Calculations on Na₆S₃O₈ [Fm-3m] with r2SCAN+rVV10 yield a density of 2.51 g/cm³ and a cohesive energy of 4.12 eV/atom.